- tetragonal CaCo2Si2 (I4/mmm): r²SCAN + Boltzmann transport (remark: this method missed its lab check) a-axis phonon-limited resistivity at 673 K 35.1 uOhm cm, ρph along the c axis at 673 K 21.4 uOhm cm, average electrical resistivity over crystal directions at 673 K, phonon scattering only 28.9 uOhm cm
- tetragonal YRh2Si2 (I4/mmm): PBEsol + Boltzmann transport (remark: the same calculation in r2SCAN missed its lab check) a-axis phonon-limited resistivity at 673 K 53.7 uOhm cm, ρph along the c axis at 673 K 25.3 uOhm cm, average electrical resistivity over crystal directions at 673 K, phonon scattering only 39.1 uOhm cm
- tetragonal MgIn (P4/mmm): PBEsol + Boltzmann transport (remark: the same calculation in r2SCAN missed its lab check) a-axis phonon-limited resistivity at 673 K 11.1 uOhm cm, ρph along the c axis at 673 K 13.8 uOhm cm, average electrical resistivity over crystal directions at 673 K, phonon scattering only 11.9 uOhm cm
- hexagonal niobium disilicide: PBEsol + Boltzmann transport (remark: the same calculation in r2SCAN missed its lab check) a-axis phonon-limited resistivity at 673 K 104 uOhm cm, ρph along the c axis at 673 K 56.7 uOhm cm, average electrical resistivity over crystal directions at 673 K, phonon scattering only 81.5 uOhm cm
- hexagonal CaNi2Si (P6_3/mmc): r²SCAN + Boltzmann transport (remark: this method missed its lab check) a-axis phonon-limited resistivity at 673 K 19.7 uOhm cm, ρph along the c axis at 673 K 117 uOhm cm, average electrical resistivity over crystal directions at 673 K, phonon scattering only 27.3 uOhm cm
- Ta2N (P-3m1): r²SCAN + SOC + Boltzmann transport (remark: the same calculation in r2SCAN missed its lab check) a-axis phonon-limited resistivity at 673 K 62.2 uOhm cm, ρph along the c axis at 673 K 34.2 uOhm cm, average electrical resistivity over crystal directions at 673 K, phonon scattering only 48.9 uOhm cm
- eta2-CuAl (C2/m): r²SCAN + Boltzmann transport (remark: this method missed its lab check) phonon-limited resistivity at 673 K, xx component, along a 14.3 uOhm cm, phonon-limited resistivity at 673 K, yy component, along b 9.85 uOhm cm, electron–phonon-limited resistivity ρzz(673 K) 11.8 uOhm cm, phonon-limited resistivity at 673 K, xz component 1.67 uOhm cm, average electrical resistivity over crystal directions at 673 K, phonon scattering only 11.6 uOhm cm
- Sc3MgRu2 (P4/mmm): RPBE + Boltzmann transport (remark: the same calculation in r2SCAN missed its lab check) a-axis phonon-limited resistivity at 673 K 34.9 uOhm cm, ρph along the c axis at 673 K 23.9 uOhm cm, average electrical resistivity over crystal directions at 673 K, phonon scattering only 30.3 uOhm cm